First-principles data

With AM05, we obtain for TlLiZnS2 in I-4m2 an average electron effective mass of 0.28 m_0.